Calculated properties

La4Ge3Sb [Cmmm, No. 65] by r²SCAN → ρ_calc 5.84 g/cm^3, E_compound − E_competing phases 177 meV/atom, cohesive energy of the solid 4.65 eV per atom, D(EF) 0.95 per eV per atom